DFT results

We ran rVV10 on Zr3SSeTe4 (P3m1) and found that its lowest optical phonon at the zone centre (negative if imaginary) is 18.94 cm⁻¹.
We ran DFT (LDA) on tetragonal ZrIn3 (#139) (+2.4% equibiaxial strain in (001)) and found that its lowest optical phonon at the zone centre (negative if imaginary) is 75.57 cm⁻¹.
When monoclinic SbNS2F6 (#12) (under 3 GPa pressure) is calculated with r²SCAN+D3(BJ), the lowest optical phonon at the zone centre (negative if imaginary) is 74.33 cm⁻¹.
When cubic Ra2ZnSeO6 (#225) is calculated with HISS+SOC, the lowest optical phonon at the zone centre (negative if imaginary) is 65.29 cm⁻¹.
When delafossite CuGaO2 is calculated with DFT (PBEsol), the lowest optical phonon at the zone centre (negative if imaginary) is 130.5 cm⁻¹.
When trigonal In5AlSb6 (#156) is calculated with DFT (PBEsol), the lowest optical phonon at the zone centre (negative if imaginary) is 22.22 cm⁻¹, the mean lattice thermal conductivity at 300 K is 8.014 W/(m K), the lattice thermal conductivity across the c axis at 300 K is 8.993 W/(m K) and the mean lattice thermal conductivity at 300 K with a single isotope of each element is 8.050 W/(m K).
We ran HSE06+D3 on BiSeBr (P21/m) (+1.12% shear strain between [010] and [100]) and found that its lowest optical phonon at the zone centre (negative if imaginary) is 31.36 cm⁻¹.
When tetragonal YHfAs (#129) is calculated with DFT (PBEsol), the lowest optical phonon at the zone centre (negative if imaginary) is 106.6 cm⁻¹, the resistivity from phonons at 300 K (in the basal plane) is 26.95 μΩ cm, the resistivity from phonons at 300 K (along c) is 96.23 μΩ cm, the electron-phonon coupling constant λ is 0.354 and the electrons' mean free path at 300 K is 4.548 nm.
When tetragonal ScZrRh2 (#123) is calculated with MACE-MPA-0 (machine-learned potential), the lowest optical phonon at the zone centre (negative if imaginary) is 100.8 cm⁻¹.
When hexagonal Ti6RuAlC4 (#187) is calculated with PET-MAD-S 1.6 (machine-learned potential), the lowest optical phonon at the zone centre (negative if imaginary) is 61.88 cm⁻¹.
When Ti3Ru (Immm) (-1% biaxial strain in the (001) plane) is calculated with PET-MAD-S 1.6 (machine-learned potential), the lowest optical phonon at the zone centre (negative if imaginary) is 172.6 cm⁻¹.
When hexagonal RbAlPH (#186) (-3% equibiaxial strain in (0001)) is calculated with DFT (LDA), the lowest optical phonon at the zone centre (negative if imaginary) is 66.57 cm⁻¹.
When rhombohedral Hf2VMo2 (#166) (+3.6% uniaxial deformation along [11-20], cell otherwise fixed) is calculated with DFT (r2SCAN), the lowest optical phonon at the zone centre (negative if imaginary) is 117.3 cm⁻¹.
When rhombohedral SnGe8C (#160) is calculated with DFT (r2SCAN), the lowest optical phonon at the zone centre (negative if imaginary) is 42.87 cm⁻¹.
When MgTaN2 (R-3m) is calculated with HISS, the lowest optical phonon at the zone centre (negative if imaginary) is 220.7 cm⁻¹.
We ran rVV10 on orthorhombic GeIBr (#31) and found that its lowest optical phonon at the zone centre (negative if imaginary) is 35.65 cm⁻¹.